When a W atom (in Cl4W; bonded to 4 Cl, and to 3 Cu of the surface) of the adsorbed product of the step WCl5 → WCl4* + Cl* on clean Cu(100) surface (coverage = 0.99/nm2) is calculated with r²SCAN on r²SCAN+rVV10 geometries (remark: may be in another magnetic state; the product may have lower forms), the Q_Bader of W (ground state) is 1.47 e, the Bader charge on core-ionised W, counting the hole's positive charge is 1.12 e, the ground-state local spin moment of W is -0.01 Bohr magnetons, the local spin moment of W in the presence of the core hole is 1.82 Bohr magnetons and the number of electrons gained by the adsorbate on core-hole formation from Bader analysis, which overestimates the charge transfer is 1.22.
When a surface W atom (bonded to 10 W, and to 2 Si of the adsorbate; 0.1 Å above the adsorbate-free surface's top heavy atom) beside intact adsorbed Si2H6 on clean W(110) surface (coverage = 0.88/nm2) is calculated with r²SCAN on r²SCAN+rVV10 geometries (remark: partly dissociated, with a bond stretched by over 18%; at best metastable, as a reacted form is lower), the Q_Bader of W (ground state) is 0.11 e and the Bader charge on core-ionised W, counting the hole's positive charge is -0.57 e.
When an excess W atom dissolved in porous OSG (SiCOH) at two methyl groups per three Si (charge state q = +1, arithmetic mean over cells) is calculated with r2SCAN meta-GGA (remark: the glass is a bond-switching model; a saddle is unconfirmed; an electronic state is unsure), the Bader charge of tungsten (W) at the saddle point of the diffusion hop is 1.37 e, the N↑ − N↓ at the saddle point of migration is 2.3 Bohr magnetons, the nearest-neighbor distance of W at the transition state of migration is 1.81 angstrom and the network deformation energy of the glass in the activated state of the diffusion hop is 8.29 eV.
When a W atom (in F4W; bonded to 4 F, and to 2 O of the surface) of the adsorbed product of the step WF5* → WF4* + F* (earlier: WF6 dissociates at its bond to F) on bare monoclinic ZrO2(-111) (coverage 0.75 per nm²) is calculated with r²SCAN on r²SCAN+rVV10 geometries (remark: the product may have lower forms; less sure, as electrons probably drifted into a level that the hole pulls down), the Bader charge on core-ionised W, counting the hole's positive charge is 3.03 e and the number of electrons gained by the adsorbate on core-hole formation from Bader analysis, which overestimates the charge transfer is 0.74.